DFT results

r2SCAN+rVV10 predicts that CoSb$_2$O$_3$At$_2$ [P$\bar{1}$] has a magnitude of m$_s$(Co) with SOC of 2.39 μ_B.